Calculated properties

According to HSE06 hybrid DFT, the (001) surface of TaNb4Se2S2 (C2/m) (6.9 Å film) has a computed band gap of 0.00 eV.
At the DFT (PBEsol) level, the (10-11) face of hexagonal germanium(IV) oxide (10.3 Å thin film) shows a computed band gap of 0.82 eV. Measurements on bulk GeO2 (hexagonal, quartz type, P3121) find a band gap of 6.6 eV.